loss of one H atom from adsorbed CH<sub>3</sub>C(O)CHC(CH<sub>2</sub>)O to the Mo(111) surface, leaving CH<sub>2</sub>C(O)CHC(CH<sub>2</sub>)O* and H* by harmonic transition-state theory on optB88-vdW//rev-vdW-DF2 (remark: the same calculation in rev-vdW-DF2 missed its lab check on barriers) => base-10 logarithm of the forward reaction rate constant in s⁻¹ at 200 °C 10.3, base-10 logarithm of the forward reaction rate constant in s⁻¹ at 300 °C 10.7, base-10 logarithm of the forward reaction rate constant in s⁻¹ at 400 °C 10.9, log10 of the reverse rate constant in s⁻¹ at 300 °C, per site at unit coverages 6.8
IrCl3(ad) + SiH3(ad) → IrCl2(ad) + SiH3Cl(ad) on IrSi(011) (Si termination, b < a < c) by RPBE//rev-vdW-DF2 (remark: this method puts whole depositions too far uphill; a bond is so stretched that an adsorbate may be little more than its pieces) => surface reaction energy ΔE, each adsorbate in its own cell 0.50 eV
wurtzite GaN co-doped with Zn (25% of cation sites) and W (8.33% of cation sites), no applied stress, one SQS realization with cell contents Ga<sub>32</sub>Zn<sub>12</sub>W<sub>4</sub>N<sub>48</sub>, uniformly poled (one domain) by r²SCAN+rVV10 (remark: not checked against measurements; the gap is narrow, which makes responses unsure) => piezoelectric tensor component e<sub>33</sub> 0.75 C/m2, piezoelectric tensor component e<sub>31</sub> -0.29 C/m2, piezoelectric tensor component e<sub>15</sub> -0.23 C/m2, effective e<sub>31</sub> of a clamped film -0.52 C/m2
LuAuAl (P-62m), r2SCAN structure by PBEsol => ρλ along the a axis at constant λ 22.3 ×10⁻¹⁶ Ω m², (ρ₀λ)_c, constant mean free path 10.8 ×10⁻¹⁶ Ω m², resistivity times electron mean free path (same λ for all states, from the directional mean of the conductivity) 16.4 ×10⁻¹⁶ Ω m²
interstitial H near the interface of SiO2 on the polar faces of 4H-SiC, 4.6 Å into the 4H-SiC from interface 1, the Si face, (0001), of 4H-SiC against SiO2, bonded to 1 C + 1 Si at charge +1, bonded to 3 Si at charge -1, Fermi level at the VBM of 4H-SiC, against H2 molecules by HISS (remark: one site in one model; not checked against measurements) => E<sub>form</sub>(q = +1) 0.27 eV, E<sub>form</sub>(q = 0) 2.94 eV
bare Ir(111) surface, F atom (bonded to S; F-S 1.67 Å; one of 2 alike) of intact adsorbed SF4, adsorbed at an areal density of 0.98/nm² by r²SCAN+rVV10 (remark: at best metastable, as a reacted form is lower) => height relative to the topmost heavy atom of the surface before adsorption 2.6 Å
interstitial H in a stack of amorphous HfO2 between TaN(001) electrodes with 4.8 more O per nm², 1.8 Å from the electrode's outer plane at interface 1, 8.0×10¹³ per cm² by PBEsol (remark: one site in one model) => defect-induced gain in Bader electrons of the electrode -0.37, Bader charge of the H atom -0.42 e
an O vacancy holding one H in amorphous InGaZnO4, mean over 3 sites with 1 Ga + 2 Zn around the site by HSE06 (remark: a learned potential made the glass; not checked against measurements) => reaction energy per H atom for vacancy filling by H<sub>2</sub> gas (negative if favourable), vacancy charge 0 empty and +1 filled, E<sub>F</sub> at the conduction band minimum -0.77 eV, reaction energy per H atom for vacancy filling by H<sub>2</sub> gas (negative if favourable), vacancy charge +2 empty and +1 filled, E<sub>F</sub> at the conduction band minimum -0.30 eV
SiClI<sub>3</sub>* → SiClI<sub>2</sub>* + I* on the Si-terminated Mo<sub>3</sub>Si(110) surface by RPBE//rev-vdW-DF2 (remark: not checked against measurements) => surface reaction energy ΔE, each adsorbate in its own cell -0.67 eV
bare Rh(111) surface, O atom (in CO; bonded to C; one of 2 alike) of reacted Mo(CO)6 (split into C4MoO4 (on Rh) and 2 × CO (on Rh)), adsorbed at an areal density of 1.01/nm² by PBEsol ΔSCF on r²SCAN+rVV10 geometries (remark: its lab check passed, but had no case like this; other products may be lower) => O 1s BE (vs. E<sub>F</sub>, one-point calibration to experiment) 530.39 eV
zinc-blende GaAs (F-43m), Pt on Ga's site by G0W0@r²SCAN + r²SCAN relaxation energies (remark: spin-orbit coupling matters here, and is left out; less sure for a partly filled d or f shell; not converged with the cell's size; not checked against measurements) => (0/-) level relative to the valence band maximum 0.86 eV
rutile TiO2 with 2 Al for Ti and 1 O vacancy in 8 formula units, lowest arrangement found, (001) film clamped to the lattice of RuO2, space group Cm, the ideal rutile cell's axes a ≤ b by LDA (remark: the same calculation in r2SCAN+rVV10 missed its lab check; r2SCAN+rVV10 missed a lab check of how strain shifts anatase's soft mode; undoped rutile TiO2 comes out much too soft) => a-axis soft-mode frequency 115 cm^-1, soft phonon frequency for polarization along b 115 cm^-1, soft-mode frequency along the c axis 152 cm^-1, soft-mode fraction of the ionic dielectric tensor component ε<sub>ion</sub>,aa 0.12, soft-mode fraction of the ionic dielectric tensor component ε<sub>ion</sub>,bb 0.12, fraction of the c-axis ionic permittivity due to the soft mode 0.54